DFT results

When Ti at the Ga position (TiGa) in cubic gallium arsenide (total magnetic moment 0 μB for q = +1 and 1 μB for q = 0) is calculated with r2SCAN + one-dimensional multiphonon theory with HSE06 coupling (remark: other routes probably dominate; such values missed their lab check badly, and real capture can be far faster), the direct nonradiative multiphonon electron capture cross section at T = 300 K, initial charge state +1 is 1.1e-24 cm² and the σ_p (direct multiphonon, 300 K, q = 0) is 2.4e-21 cm².